DFT results

According to SevenNet-l3i5 (machine-learned potential), a neutral O vacancy defect (v_O) in cuprite (Cu2O) (O-rich limit, 24-atom supercell) has a formation enthalpy of 2.09 eV.
According to PBE, a neutral P vacancy defect (v_P) (site 3 of 3) in a sheet of GeP (Ge-rich limit, 36-atom supercell) (remark: doubtful) has a formation enthalpy of 1.66 eV.
According to PBE, ordered Mg0.5Cd0.5S in P3m1 has an atomic volume of 24.5 Å³/atom.
At the PBE level, an AlV2Zn(110) slab in P4/mmm (slab thickness = 7.3 Å) shows a calculated band-gap energy of 0.00 eV.
At the r2SCAN level, MoS4Ta in Pm shows a density of states within about 0.2 eV of the Fermi energy of 0.405 states/eV per atom.
At the PET-OMat-S+D3(BJ) (machine-learned potential) level, an atomically thin sheet of PtS2 in P-3m1 (2-layer-thick film) shows a cleavage energy of 0.63 J/m^2.
According to LDA, VWTa2Ge2Si6 in I4mm (remark: doubtful: it includes the strain energy of another functional's geometry) has a formation energy per atom of -0.39 eV per atom.
According to HSE06, an AlAsGa2Sb2(010) slab in Imm2 (slab thickness = 4.2 Å) has a valence band maximum below the vacuum level of 5.34 eV.
At the PBEsol level, a NiS(001) slab in Fm-3m (slab thickness = 4.7 Å) shows a mean nearest-neighbour distance of 2.163 Å, a slab thickness between the outermost nuclei of 2.812 Å and a shortest interatomic distance of 2.163 Å.
At the SevenNet-l3i5 (machine-learned potential) level, As4Hf5Mn in C2/m shows a K0 of 126 GPa.
At the PBE level, a LuN2Y(110) slab in P4/mmm (slab thickness = 7.1 Å) (remark: doubtful: it includes the strain energy of another functional's geometry) shows a specific surface energy of 1.00 J/m^2.
At the PBE level, an Al2CaGe2(10-11) slab in P-3m1 (slab thickness = 6.5 Å) shows a specific surface energy of 0.88 J/m^2.